First-principles data

We ran r2SCAN+rVV10 on KTe₃UZn in P2₁/m, No. 11 and found that its Zn–Te nearest-neighbor distance is 2.61 Å, its U–Te nearest-neighbor distance is 3.13 Å and its K–Te nearest-neighbor distance is 3.48 Å.
When NiRh₃Se₈ in C2/m, No. 12 is calculated with r2SCAN+rVV10, the cell volume per atom is 19.1 Å3/atom.
We ran r2SCAN+rVV10 on Ag₂As₂K₃Rb in Pm, No. 6 and found that its cell volume per atom is 29.8 Å3/atom.
When Ga₃Hf₃Ir₂ in P6̄2m, No. 189 is calculated with DFT (r2SCAN), the unscreened free-carrier plasma energy ħω_p is 3.66 eV, the lowest principal unscreened plasma frequency is 2.85 eV, the lowest plasmon frequency is 17.70 eV, the −Re(ε)/Im(ε) at a wavelength of 633 nm is 0.02, the α_s (opaque sample) is 39 % and the visible light transmission (VLT) through a 10 nm film is 21 %.
When InS₅Sn₄ in I4/m, No. 87 is calculated with DFT (r2SCAN), the mean Bader effective charge Q_B of In is 1.01 e, the mean Bader effective charge Q_B of Sn is 1.06 e and the mean Bader effective charge Q_B of S is -1.05 e.
We ran DFT (r2SCAN) on AuF₈K₅ in I4̄, No. 82 and found that its effective mass of electrons is 8.90 m0.
We ran DFT (r2SCAN) on matlockite-type ClEuO and found that its Fermi-level density of states is 0.24 per eV per atom.
We ran DFT (r2SCAN) on Cu₂ScSn₂Y in P3m1, No. 156 and found that its principal EFG component V_zz at the Y site is -1.69 ×10²¹ V/m², its EFG asymmetry (Y) is 0.00, its principal EFG component V_zz at the Sc site is -0.86 ×10²¹ V/m², its EFG asymmetry (Sc) is 0.00, its Sc NQCC (absolute value) is 4.58 MHz and its highest pure quadrupole resonance frequency of scandium is 0.982 MHz.
We ran DFT (r2SCAN) on Al₂InRh₅Y₂ in P4/mbm, No. 127 and found that its reflectance (λ = 450 nm) is 44 %, its reflectance (λ = 550 nm) is 56 %, its reflectance (λ = 633 nm) is 60 % and its reflectance (λ = 650 nm) is 61 %.
When ClGdO₄Sb₂ in P4/mmm, No. 123 is calculated with DFT (r2SCAN), the electron DOS mass m_de is 0.30 m0, the effective DOS N_c (T = 300 K) is 4.1e+18 cm⁻³, the gap to the next-higher conduction band in the same spin channel is 2.05 eV, the effective hole mass is 0.87 m0, the m_dh* is 1.6 m0 and the valence-band effective DOS at 300 K is 4.9e+19 cm⁻³.
We ran hybrid DFT (HSE06) on DyK₃Pm₂Te₆ in C2/m, No. 12 (remark: 4f levels left out) and found that its calculated band gap E_g is 1.87 eV.
We ran DFT (r2SCAN) on GaPZr₄ in P4/mcc, No. 124 and found that its resistivity × MFP, worst axis is 23.8 ×10⁻¹⁶ Ω m².
When Ag₃La₄Sb₈ in I4̄2m, No. 121 is calculated with r2SCAN+rVV10, the Fermi-level density of states is 0.38 per eV per atom.
When AlBiMg₆ in Amm2, No. 38 is calculated with DFT (r2SCAN), the average atomic basin volume of magnesium from Bader analysis is 11.6 Å³, the average atomic basin volume of aluminum from Bader analysis is 43.6 Å³ and the average atomic basin volume of bismuth from Bader analysis is 48.7 Å³.
We ran hybrid DFT (HSE06) on Br₃Pd in C2/c, No. 15 and found that its calculated E_g (direct) is 1.18 eV and its calculated band gap with SOC is 1.02 eV.
When AsPSr₃ in P2₁/c, No. 14 is calculated with r2SCAN+rVV10, the average atomic basin volume of strontium from Bader analysis is 21.9 Å³, the average atomic basin volume of arsenic from Bader analysis is 48.0 Å³ and the average atomic basin volume of phosphorus from Bader analysis is 43.6 Å³.